DFT results

PBEsol gives Ge$_\text{In}$ in Al$_4$InAu$_3$Ca$_2$ (P$\bar{4}$m2, no. 115) (sublattice concentration 1/4) a substitution energy of -0.3 eV.
vdW-DF-cx gives BiAuAg$_2$Ca$_4$ (R$\bar{3}$m, no. 166) a volume of 25 Å³/atom.
PBEsol predicts that Sb$_\text{Po}$ in CuFr$_5$O$_2$Po (P4/mmm, no. 123) (sublattice concentration 1/4) has a substitution energy of 1.8 eV.
PBEsol predicts that Pd$_2$Co$_5$Fe$_3$ (P3m1, no. 156) has a density of states within about 0.4 eV of the Fermi level of 1.261 states/eV per atom, a spin polarisation near the Fermi level of -44.70 % and a largest spin moment on one atom of 2.665 μB.
PBEsol predicts that CsRbPdH2 (Cmcm) (remark: doubtful) has a hole mass (harmonic mean over directions) of 3.199 m_e.
r²SCAN+rVV10 gives Zn$_4$Ni$_2$Cu$_2$SiGe (P2/m, no. 10) a formation energy of -0.2 eV/atom.
HSE06 predicts that a (001)-oriented surface of Cu$_3$Ni (Pmmn, no. 59) (d$_{slab}$ = 4.3 Å) has a calculated band gap of 0.0 eV. Measurements on bulk Cu0.75Ni0.25 (alloy, Fm-3m) find a band gap of 0 eV (metallic, no gap).
rev-vdW-DF2 gives InHBr (C2/m, no. 12) a volume of 29 Å³/atom.
SG4 gives Pb$_\text{Sn}$ in SnAuNi$_2$ (I4/mmm, no. 139) (sublattice concentration 1/8) a density of states within about 0.4 eV of the Fermi level of 0.575 states/eV per atom.
MACE-MPA-0 (machine-learned potential) predicts that Ga$_\text{Cd}$ (site 2 of 2) in ZnCd$_2$Se$_3$ (P3m1, no. 156) (sublattice concentration 1/8) has a substitution energy of 0.5 eV.
SevenNet-0 (machine-learned potential) predicts that MgSrO$_2$ (P3$_1$21, no. 152) has an elastic constant C44 of 36.46 GPa, a highest zone-centre vibration of the computed cell of 610.7 cm⁻¹, a Poisson's ratio (Hill average) of 0.306, a longitudinal speed of sound in a polycrystal of 5.908 km/s, a transverse speed of sound in a polycrystal of 3.125 km/s and an elastic Debye temperature of 414.2 K.
optPBE-vdW predicts that Zn$_\text{Mg}$ (next to 1 Ca and 11 Mg) in Mg$_8$Ca (I4/mmm, no. 139) (sublattice concentration 1/24) has a density of states within about 0.4 eV of the Fermi level of 0.484 states/eV per atom.
r²SCAN+rVV10 predicts that Se$_\text{Te}$ (3-fold site) in SnSb$_2$Te$_4$ (R$\bar{3}$m, no. 166) (sublattice concentration 1/16) has a substitution energy of -0.1 eV.
SOGGA predicts that Cu$_2$SrO$_3$ (Cmmm, no. 65) has a density of states within about 0.4 eV of the Fermi level of 0.314 states/eV per atom.
HSE06 predicts that a (11$\bar{2}$0)-oriented surface of Sc$_2$AsTe (P6$_3$/mmc, no. 194) (d$_{slab}$ = 7.8 Å) has a work function of 3.7 eV.
vdW-DF-C09 predicts that the (110) surface of V3Al (Fm-3m) (6.4 Å film) (remark: doubtful: it includes the strain energy of another functional's geometry) has a surface energy of 2.8 J/m2.
HSE06 gives a (11$\bar{2}$0)-oriented surface of AlRu$_4$Ta$_3$ (R$\bar{3}$m, no. 166) (d$_{slab}$ = 8.7 Å) a work function of 4.8 eV.
HSE06 gives a (110)-oriented surface of Ru$_4$GeSi$_3$ (P4/mmm, no. 123) (d$_{slab}$ = 6.2 Å) (remark: doubtful: it includes the strain energy of another functional's geometry) a surface energy of 1.8 J/m2.
PBEsol predicts that WMoV$_2$O$_{10}$ (P$\bar{4}$, no. 81) has a volume of 14 Å³/atom.
PBEsol gives H substituting for O (4-fold site) in HfO2 (Pca21) (12.5% H) a net spin moment of the cell of 0.984 μB and a largest spin moment on one atom of 0.085 μB.
PET-OMat-S (machine-learned potential) predicts that NiCo$_2$Fe$_3$ (P3m1, no. 156) (remark: not the ground state) has a bulk modulus of 133 GPa.
MS0 gives neutral V$_\text{As}$ (site 3 of 4) in Te$_3$As$_4$ (C2/m, no. 12) (42-atom simulation cell, As-rich chemical potentials) (remark: doubtful: it includes the strain energy of another functional's geometry) a formation energy of 1.6 eV.
PBEsol predicts that a (110)-oriented surface of Pt$_5$Rh (P4/mmm, no. 123) (d$_{slab}$ = 5.8 Å) has a work function of 5.7 eV.
r2SCAN gives a (100)-oriented surface of NbYAsO (P4/nmm, no. 129) (d$_{slab}$ = 7.9 Å) a work function of 3.8 eV.